Calculated properties

When Cr2VW (P-3m1, trigonal) is calculated with r²SCAN, the maximum atomic magnetic moment μ_max is 2.62 μ_B, the magnetisation μ0M is 0.00 T and the unsigned degree of spin polarisation at EF is 0.00 %. We ran r²SCAN on CoGeMn14 (Pm-3m, cubic) and found that its maximum atomic magnetic moment μ_max is 3.78 μ_B, its magnetisation μ0M is 0.49 T and its unsigned degree of spin polarisation at EF is 30 %. When Han purple (I41/acd, tetragonal) is calculated with HSE, the calculated direct gap Eg^dir is 4.25 eV. We ran r²SCAN on BaMgTe4Ti (I-4, tetragonal) and found that its crystal density is 4.52 g cm⁻³, its decomposition energy (negative if stable) is 127 meV atom⁻¹ and its E_coh is 3.64 eV per atom.